Calculated properties

1. H_i defect in amorphous Ga-Zn oxide, cation ratio Ga:Zn = 2:1, E_F − E_CBM = 0, Δμ = 0 with respect to ½H₂: DD-PBE0 (remark: a learned potential made the glass; the activation energy is too high, to judge by measurements) standard deviation over samples of the lowest formation energy plus long-range migration barrier (charge +1) 0.19 eV
2. interstitial H in amorphous InGaZnO4 (cooled at 3 K/ps), Fermi level at the conduction band minimum, against ½H2: HISS (remark: a learned potential made the glass; the activation energy is too high, to judge by measurements) standard deviation over samples of the lowest formation energy plus long-range migration barrier (charge +1) 0.08 eV